Computed values

At the r2SCAN with the RPA's correction level, a Vac_N^0 center in N4 Sc1 Ti3 (space group R-3m, #166) shows an energy of a vacancy of N with the RPA's correction of 2.95 eV.

At the r2SCAN with the RPA's correction level, a Vac_N^0 center in Hf5 N8 Y3 (space group R-3m, #166) shows an energy of a vacancy of N with the RPA's correction of 3.85 eV.

According to r2SCAN with the RPA's correction, a Vac_N^0 center in N4 Sc3 Zr1 (space group Pm-3m, #221) has an energy of a vacancy of N with the RPA's correction of 4.21 eV.

At the r2SCAN with the RPA's correction level, a Vac_N^0 center in N2 Sc1 Zr1 (space group P4/mmm, #123) shows an energy of a vacancy of N with the RPA's correction of 4.02 eV.